Simulation summary

At the DFT (LDA) level, a Cd-on-Cu substitution (Cd_Cu) in beta-CuCNS (P6_3mc) (site fraction 1/8) (remark: doubtful: it includes the strain energy of another functional's geometry) shows a substitution energy of 1.92 eV.

At the SevenNet-l3i5 (machine-learned potential) level, a Zr-on-Y substitution (Zr_Y) (next to 1 Sc, 8 Y and 4 Zn) in Y2ScZn (P4mm) (site fraction 1/16) shows a substitution energy of 0.47 eV.

At the MACE-MPA-0 (machine-learned potential) level, a Zr-on-Zn substitution (Zr_Zn) in ilmenite zinc tin trioxide (site fraction 1/8) shows a substitution energy of -3.86 eV.

At the hybrid DFT (HSE06) level, an As-on-Bi substitution (As_Bi) (site 3 of 3) in Y4SbBi3 (P2/c) (site fraction 1/12) shows a substitution energy of -1.02 eV.

According to DFT-PBEsol, a Ga-on-Pt substitution (Ga_Pt) in Mg4Pt2PdAu (R-3m) (site fraction 1/8) has a substitution energy of 1.18 eV.

At the hybrid DFT (HSE06) level, a Sn-on-Al substitution (Sn_Al) in hexagonal caesium tetrafluoroaluminate (site fraction 1/6) (remark: doubtful: two programs disagree under PBEsol) shows a substitution energy of 6.75 eV.

At the DFT-PBEsol level, a Hg-on-Al substitution (Hg_Al) (4-fold site) in BaPt2Al2 (Cmme) (site fraction 1/12) shows a substitution energy of 0.85 eV.

According to r2SCAN-L, Ru substituting for Pt in PtTe2 (P-3m1) (1 in 9) (remark: doubtful: it includes the strain energy of another functional's geometry) has a substitution energy of 0.41 eV.

According to DFT (LDA), Cd substituting for Hg (site 2 of 2) in Hg2Zn3Se4Te (Cm) (1 in 6) (remark: doubtful: it includes the strain energy of another functional's geometry) has a substitution energy of -0.69 eV.

According to r2SCAN+D3(BJ), Cd substituting for Ga (next to 1 Au and 4 Te) in AuGaTe2 (P1) (1 in 8) has a substitution energy of 0.13 eV.

According to DFT (r2SCAN), a Pd-on-Au substitution (Pd_Au) in Y3Au2Al3 (P31m) (site fraction 1/6) has a substitution energy of -0.12 eV.

At the hybrid DFT (HSE06) level, a Cd-on-Cu substitution (Cd_Cu) in chalcopyrite copper aluminum telluride (site fraction 1/8) (remark: doubtful: it includes the strain energy of another functional's geometry) shows a substitution energy of 1.51 eV.

According to GAM, an In-on-Sn substitution (In_Sn) in TiSnS4 (Pnc2) (site fraction 1/4) (remark: doubtful: it includes the strain energy of another functional's geometry) has a substitution energy of 0.32 eV.

According to DFT-PBEsol, a Sn-on-Ga substitution (Sn_Ga) in Y4GaTeSe2 (P2/m) (site fraction 1/4) has a substitution energy of -0.31 eV.

At the optB86b-vdW level, a Sb-on-S substitution (Sb_S) (site 4 of 4) in VSn3S4Te4 (P3m1) (site fraction 1/12) (remark: doubtful: it includes the strain energy of another functional's geometry) shows a substitution energy of 1.63 eV.

At the SevenNet-l3i5 (machine-learned potential) level, In substituting for Sr in rock-salt SrO (Fm-3m) (1 in 16) shows a substitution energy of 3.64 eV.

According to DFT (r2SCAN), Cu substituting for Fe (next to 8 Fe) in Fe3Ge (Fm-3m) (1 in 24) has a substitution energy of 0.56 eV.

According to PET-OMat-S (machine-learned potential), a Hf-on-Ta substitution (Hf_Ta) in TiTaMoRu (F-43m) (site fraction 1/8) has a substitution energy of 0.23 eV.

At the r2SCAN+SOC level, an Au-on-Ag substitution (Au_Ag) (site 4 of 7) in Pd3Ag13 (Amm2) (site fraction 1/26) (remark: doubtful: it includes the strain energy of another functional's geometry) shows a substitution energy of -0.20 eV.

At the hybrid DFT (HSE06) level, a Zn-on-Cu substitution (Zn_Cu) in K4Cu2SbBi (Amm2) (site fraction 1/8) (remark: doubtful: it includes the strain energy of another functional's geometry) shows a substitution energy of 0.62 eV.

At the DFT-PBEsol level, a Ga-on-Sb substitution (Ga_Sb) in Mg3Pd4Sb (R-3m) (site fraction 1/4) shows a substitution energy of -0.26 eV.

At the BEEF-vdW level, Si substituting for As in Y8ZnAs3Te4 (R-3m) (1 in 6) shows a substitution energy of 1.46 eV.

At the DFT (r2SCAN) level, a C-on-O substitution (C_O) (site 1 of 4) in Ba2ZnO3 (C2/c) (site fraction 1/12) shows a substitution energy of 7.16 eV.

At the DFT-PBEsol level, a S-on-O substitution (S_O) (site 2 of 3) in Ru2O5 (C2/c) (site fraction 1/20) shows a substitution energy of 1.31 eV.